Simulation summary

At the rev-vdW-DF2//r2SCAN+rVV10 level, the reaction Si-O-H* + SiH3(NiPr2) → Si-O-SiH3* + HNiPr2 (next cycle's ligand exchange; following O-H* + SiCl4 → O-SiCl3* + HCl and then O-SiCl3* + H2O → O-SiCl2(OH)* + HCl and then O-SiCl2(OH)* + H2O → O-SiCl(OH)2* + HCl and then O-SiCl(OH)2* + H2O → O-Si(OH)3* + HCl; the grafted Si is bonded to one O of the surface) on α-cristobalite SiO<sub>2</sub>(101) surface with 4.9 single silanol groups/nm² (lateral cell size 1.63 nm²) (remark: r2SCAN+rVV10 missed its lab check on barriers; a higher saddle may lie on the way; a lower path may exist; the by-product is still bonded; the saddle covers only part of the step) shows a back-reaction barrier from the surface-bound products of 0.11 eV.